Computed values

crystal  symmetry  system  method  remark  result
otherwise H-passivated (110) surface of Si  -  band of the rock of SiH3 bonded to Ge (4 modes per cell) at the reacting site after the step Si2H6(g) → SiH3* + SiH3* (at two bonded surface atoms (bare Ge and bare Ge)), 1.3 nm² cell  rev-vdW-DF2  the product may have lower forms  intensity-weighted harmonic frequency ΣI_iω_i/ΣI_i 492 cm^-1
OH-terminated amorphous SiO2 (4.1 OH nm⁻²)  -  band of the N-C stretch of CH3 bonded to N (mixed with the skeletal bend at Hf bonded to three N and O; N-C stretch of CH2 bonded to C and N; the higher in wavenumber of 2 such; 2 modes per cell) at the reacting site before the step O-H* + O-Hf(NEtMe)3* → (O)2Hf(NEtMe)2* + HNEtMe (earlier: Hf(NEtMe)4 binds at O-H and loses NEtMe as HNEtMe), 1.5 nm² cell  PBEsol  such values missed their lab check in r2SCAN+rVV10; one small patch, and a learned potential made the glass  intensity-weighted harmonic frequency ΣI_iω_i/ΣI_i 1131 cm^-1
β-Si3N4(0001) with 6.0 NH2 and 6.0 NH per nm²  -  band of the rock of CH3 bonded to N (the 2nd highest in wavenumber of 3 such; 2 modes per cell) at the reacting site after the step N-H* + SiMe2(NMe2)2 → N-SiMe(NMe2)2* + CH4, 1.5 nm² cell  PBEsol  such values missed their lab check in r2SCAN+rVV10; the product may have lower forms  intensity-weighted harmonic frequency ΣI_iω_i/ΣI_i 1115 cm^-1
bare ruthenium (0001) substrate  -  band of the C-H stretch of CH3 bonded to Ru and Si (the highest in wavenumber of 3 such; 2 modes per cell) at the reacting site before the step Cl* + SiMe3* → SiMe3Cl (earlier: SiMe3Cl dissociates at its bond to Cl), 1.0 nm² cell  rev-vdW-DF2  such values missed their lab check in r2SCAN+rVV10  intensity-weighted harmonic frequency ΣI_iω_i/ΣI_i 2937 cm^-1
fluorinated α-Al2O3(0001), with 15.3 bridging F per nm²  -  band of the antisymmetric Al-F stretch of F bonded to two Al (mixed with the motion of the slab's own bonds; skeletal bend at Al bonded to three F and three O; the lower in wavenumber of 2 such; 8 modes per cell), 1.4 nm² cell  rev-vdW-DF2  such values missed their lab check in r2SCAN+rVV10; less sure, as it couples to atoms that were held  intensity-weighted harmonic frequency ΣI_iω_i/ΣI_i 490 cm^-1
monoclinic HfO2  P21/c  B on Hf's site, charge -1, C1 symmetry, local vibrational mode: the highest of 3  r2SCAN  its lab check passed, but had no case like this  harmonic vibrational wavenumber 1289 cm^-1; harmonic LVM frequency for ¹⁰B instead of ¹¹B at the defect B site 1336 cm^-1; ¹⁸O-labelled mode wavenumber in the harmonic approximation (label replacing one ¹⁶O at 1.36 Å from the B of the defect) 1277 cm^-1
fully passivated Ge(100)-2×1 with one OH on each dimer atom along one side of the row and one H on each along the other  -  band of the Ge-H stretch of GeH bonded to three Ge (one mode per cell) at the reacting site before the step O-H* + MoO2Cl2 → O-MoO2Cl* + HCl, 1.3 nm² cell  r²SCAN+rVV10  -  ω_harm 2069 cm^-1; anharmonic wavenumber estimated from a Morse potential 1989 cm^-1; harmonic frequency of the deuterated isotopologue (D replacing H) 1473 cm^-1
saturated AlN(10-10) with one Al–NH2 bond per topmost Al and one N–H bond per topmost N  -  band of the bend of NH bonded to three Al (the 2nd highest in wavenumber of 4 such; one mode per cell) at the reacting site after the step N-H* + SiMe3(NMe2) → N-SiMe3* + HNMe2, 0.9 nm² cell  rev-vdW-DF2  the product may have lower forms  ω_harm 965 cm^-1